r2SCAN gives CuPS (Pnma) a S-site V_zz of 16.9 ×10²¹ V/m², a sulfur electric field gradient (EFG) asymmetry parameter of 0.16, an absolute value of eQV_zz/h at the sulfur nucleus of 28.4 MHz and a maximum sulfur nuclear quadrupole resonance (NQR) frequency of 14.3 MHz.
r2SCAN predicts that Ta₂CoAs (Amm2) has an electron occupation of the 5d subshell per tantalum atom of 4.1, a tantalum 5d band centre (filled states only, Fermi level at zero) of -2.88 eV, an electron occupation of the 3d subshell per cobalt atom of 7.8, a cobalt 3d band centre (filled states only, Fermi level at zero) of -2.43 eV, an electron occupation of the 4s subshell per arsenic atom of 1.4 and an arsenic 4s band centre (filled states only, Fermi level at zero) of -13.17 eV.